DFT results

- V3Ni (space group Pm-3n), Nb substituting for V, 1 in 24: r2SCAN electronic density of states near the Fermi level (within about 0.4 eV) 1.266 states/eV per atom
- In6GaTe4Se3 (space group Cm, no. 8), neutral In-site vacancy (site 5 of 6), 42-atom cell: MS-PBEl electronic density of states near the Fermi level (within about 0.4 eV) 0.344 states/eV per atom
- RuTlOCl4, neutral Tl-site vacancy in a sheet, 28-atom cell: r2SCAN electronic density of states near the Fermi level (within about 0.4 eV) 0.459 states/eV per atom
- anticotunnite Mg2Si, Ag replacing Mg (12-fold site), 1 in 16: r2SCAN+SOC electronic density of states near the Fermi level (within about 0.4 eV) 0.216 states/eV per atom
- Ti2Pt6CuAg3 (space group Cm, no. 8): rev-vdW-DF2 electronic density of states near the Fermi level (within about 0.4 eV) 0.446 states/eV per atom
- Ca2CdHgGe2 (space group P-4m2): HSE06 electronic density of states near the Fermi level (within about 0.4 eV) 0.181 states/eV per atom
- YBiSe (space group P4/nmm, no. 129): MS-PBEl (remark: doubtful: the k-mesh, or the interpolation on it, may be too coarse) electronic density of states near the Fermi level (within about 0.4 eV) 0.124 states/eV per atom
- NiAs-type ScTe: LDA electronic density of states near the Fermi level (within about 0.4 eV) 0.842 states/eV per atom
- Sc3Ag3InSe8 (space group R-3m, no. 166), neutral Sc interstitial, 30-atom cell: SCAN+rVV10 electronic density of states near the Fermi level (within about 0.4 eV) 0.144 states/eV per atom
- Nb2RuB2 (space group P4/mnc, no. 128), C replacing B, 1 in 16: BEEF-vdW electronic density of states near the Fermi level (within about 0.4 eV) 0.582 states/eV per atom
- Pt3Ni5GeSi3 (space group Pm, no. 6), neutral Pt-site vacancy (14-fold site), 24-atom cell: HSE06 electronic density of states near the Fermi level (within about 0.4 eV) 0.192 states/eV per atom
- Sc2ZnAl3 (space group P63/mmc, no. 194): HSE06 electronic density of states near the Fermi level (within about 0.4 eV) 0.548 states/eV per atom
- TaNi7 (space group Fm-3m, no. 225), neutral Ni-site vacancy (next to 12 Ni), 32-atom cell: r2SCAN electronic density of states near the Fermi level (within about 0.4 eV) 0.807 states/eV per atom, spin polarization near E_F -62.32 %, total spin moment per cell 8.615 μ_B, maximum spin magnetic moment on a single atom 1.014 μ_B
- CaAu2In (space group Fm-3m, no. 225), neutral Au on the In site, 32-atom cell: PBEsol electronic density of states near the Fermi level (within about 0.4 eV) 0.361 states/eV per atom
- PtNi2CuAl4 (space group P4mm, no. 99), Cd replacing Al (next to 6 Al and 8 Ni), 1 in 16: HSE06 electronic density of states near the Fermi level (within about 0.4 eV) 0.266 states/eV per atom
- TaNbMoP3 (space group Cm, no. 8), neutral Mo on the Ta site, 36-atom cell: r2SCAN electronic density of states near the Fermi level (within about 0.4 eV) 0.398 states/eV per atom